Computed values

ordered Zn0.5Cd0.5O (P-6m2, no. 187); PET-OMat-S (machine-learned potential) (remark: doubtful: the cell and its end members may not have kept one structure); energy of mixing from CdO and ZnO in the P63/mmc structure: 111.6 meV/atom